{"formula": "copper aluminum disulfide (CuAlS2)", "sg": "P42/m", "expt.": "CuAlS2 (I-42d): electron mass 0.12 m_e (single crystal, exciton reflectivity analysis)", "xc": "DFT-r2SCAN", "mean electron mass [m_e]": 0.58}